Q: What does HSE06 give for a chemically disordered alloy of NiW<sub>x</sub>Mo<sub>1−x</sub>O<sub>4</sub> (x = 0.75) (space group P2/c, No. 13)?
A: The calculated E<sub>g</sub> is 3.62 eV.

Task: estimate the r2SCAN result for a (010)-oriented surface of RhPS (space group Pca2<sub>1</sub>, No. 29) (S termination above Rh).
Answer: outward displacement of the outermost S atoms relative to the slab centre 0.04 Å

Task: estimate the r2SCAN+rVV10 result for a (111)-oriented surface of SrCa<sub>2</sub>LaTe<sub>4</sub> (space group P2/m, No. 10) (SrCa<sub>2</sub>LaTe<sub>4</sub> termination above SrCa<sub>2</sub>LaTe<sub>4</sub>).
Answer: directionally averaged tensile surface stress 0.8 N/m

Q: What does HSE06 give for a Cr substitutional on Mg (Cr<sub>Mg</sub>) in MgZnTeSe (space group R3m, No. 160)?
A: The (0/-1) defect level above the top of the valence band is 1.58 eV and the (0/-1) defect level below the bottom of the conduction band is 0.95 eV.

Q: What does r2SCAN give for a Mg–F defect pair (Mg<sub>Hf</sub>–F<sub>O</sub>) in ferroelectric orthorhombic HfO<sub>2</sub> (remark: the host may rearrange around F_O–Mg_Hf(+1))?
A: The metastable (+1/0) defect level above the top of the valence band is 0.21 eV.

Task: estimate the r2SCAN result for a chemically disordered alloy of Ru<sub>x</sub>Mn<sub>1−x</sub>Si (x = 0.5) (space group P2<sub>1</sub>3, No. 198).
Answer: atomic volume 12.7 Å³/atom

Task: estimate the r2SCAN result for a (101)-oriented surface of NdMnPO (space group P4/nmm, No. 129) (P termination above MnO, from the bulk band edges) (remark: 4f levels left out).
Answer: VBM depth below vacuum 4.62 eV

Task: estimate the r2SCAN+rVV10 result for a (010)-oriented surface of C<sub>6</sub>H<sub>5</sub>Br<sub>3</sub>Se (space group C2/c, No. 15) (2 H termination above 2 H, 4 C, C<sub>2</sub>H<sub>2</sub>, C<sub>2</sub>H<sub>2</sub> and 4 C, from the bulk band edges).
Answer: VBM depth below vacuum 5.32 eV

Q: What does r2SCAN give for a (0001)-oriented surface of hexagonal Ta<sub>2</sub>N (space group P-31m, No. 162) (N termination above 3 Ta and, on the other side, 3 Ta termination above 2 N)?
A: The averaged surface energy E<sub>surf</sub> is 3.11 J/m^2 and the average tensile surface stress (τ<sub>11</sub> + τ<sub>22</sub>)/2 is 1.6 N/m.

Q: What does r2SCAN give for a (011)-oriented surface of Ba<sub>3</sub>Ge<sub>2</sub>B<sub>6</sub>O<sub>16</sub> (space group P-1, No. 2) (O termination above O and B, from the bulk band edges)?
A: The CBM depth below vacuum is 1.66 eV.

Task: estimate the DD-RSH-CAM result for Si vacancy in NaSi (space group C2/c) (site 8f at 0.06 0.2 0.69).
Answer: (-1/-2) defect level above the top of the valence band 1.81 eV and (-1/-2) defect level below the bottom of the conduction band 0.03 eV

Q: What does r2SCAN give for a (110)-oriented surface of InAlN<sub>2</sub> (space group I-42d, No. 122) (N termination above InAl)?
A: The outward displacement of the outermost N atoms relative to the slab centre is 0.00 Å.

Task: estimate the r2SCAN result for a self-trapped electron polaron in brownmillerite-type Ca<sub>2</sub>Al<sub>2</sub>O<sub>5</sub> (remark: the carrier may be free).
Answer: self-trapping energy 0.49 eV, energy level below the conduction band minimum 2.31 eV and lattice distortion energy 1.82 eV

Task: estimate the HSE06 result for a native Ti interstitial (Ti<sub>i</sub>) in BaTi<sub>5</sub>O<sub>11</sub> (space group P2<sub>1</sub>/c, No. 14).
Answer: PL FWHM (300 K, hole capture, initial charge +3) 0.74 eV

Q: What does r2SCAN give for orthorhombic ZnSiN<sub>2</sub> (space group Pna2<sub>1</sub>, No. 33)?
A: The energy above the convex hull is 0.0 meV per atom, the cohesive energy (E<sub>coh</sub>) is 4.90 eV atom⁻¹ and the ρ<sub>calc</sub> is 4.91 g/cm^3.

Task: estimate the r2SCAN+rVV10 result for NbOI<sub>2</sub> (space group C2, No. 5).
Answer: electron affinity of an isolated layer 4.38 eV, layer thickness z<sub>max</sub> − z<sub>min</sub> from atomic coordinates 4.60 Å, d<sub>interlayer</sub> (bulk) 7.40 Å and minimum interatomic separation between neighbouring layers 4.00 Å